First-principles data

Within DFT-PBEsol, a (100)-oriented slab of Ba2Ag intermetallic (thickness ~12 Å, Cd replacing the outermost Ag atoms) is found to have an average distance from each atom to its closest neighbor of 3.415 Å, a distance between the outermost atomic planes of 10.15 Å and a substituent–host nearest-neighbor distance in the film of 3.514 Å.